Crystal & Case & Theory & Remark & Result \\
\hline
amorphous Si3N4 functionalized with NH2 (4.3/nm²) and NH (4.3/nm²) & etch step (*N)2(*NH)Si(NH2) + HF(g) → (*N)2SiF(NH2)···*NH2 (HF adding across the Si-N back bond (to *NH), with a neighbouring group of the surface as the proton's relay), reacting Si with initial Si–N 1.71, 1.71, 1.81, 1.85 Å, 1.16 nm² supercell & HSE06-D3(BJ)//r2SCAN+rVV10 & r2SCAN+rVV10 missed its lab check on barriers; a higher saddle may lie on the way; its edge-sharing tetrahedra may be unusually reactive; one patch of a glass that a learned potential made; one site of one small amorphous model; the saddle covers only a later part of the step; the surface is metastable, as it has a lower form & barrier height ΔE‡ above the adsorbed pre-reaction complex 1.67 eV \\
SiO2 (amorphous, F coverage 4.1 nm⁻²) & etch step (*O)2SiF2 + FNO(g) → (*O)SiF3 + *ONO (FNO breaking the Si-O back bond; once the site has reacted with 1 HF), central Si with r(Si–F) = 1.56, 1.57 Å and r(Si–O) = 1.60, 1.60 Å before reaction, scissile bond 1.60 Å, A_cell = 1.45 nm² & r2SCAN+rVV10 & this method missed its lab check on barriers; a lower path may exist; one patch of a glass that a learned potential made; one site of one small amorphous model; the surface is metastable, as it has a lower form & barrier height ΔE‡ above the adsorbed pre-reaction complex 0.31 eV; ETS (relative to separated reactants) -0.12 eV; ΔE‡_rev 0.24 eV; effective activation energy Ea,eff (greatest rise from any state to any later state) 0.31 eV \\
bare Ge(100), with buckled dimers (p(2×2)) & reaction TiCl4 → TiCl3* + Cl* (dissociative adsorption), 1.28 nm² cell & r2SCAN+rVV10 & this method missed its lab check on barriers; no saddle was found; the barrier from the intact adsorbed state is unknown & activation barrier from the start of the path 0.00 eV \\
OH- and H-passivated Si(100)-2×1 with one of each per dimer, lined up on opposite sides of the dimer row & reaction O-H* + O-Sn(NMe2)3* → (O)2Sn(NMe2)2* + HNMe2 (later ligand exchange; following O-H* + Sn(NMe2)4 → O-Sn(NMe2)3* + HNMe2; the grafted Sn is bonded to one O of the surface), computational cell spanning 1.18 nm^2 & HSE06-D3(BJ)//r2SCAN+rVV10 with a ωB97M-V cluster correction & r2SCAN+rVV10 missed its lab check on barriers; may be largely strain & energy barrier 0.34 eV; back-reaction barrier from the surface-bound products 0.63 eV; overall barrier Eb (biggest climb from any state to a downstream state, up to and including desorption) 0.56 eV \\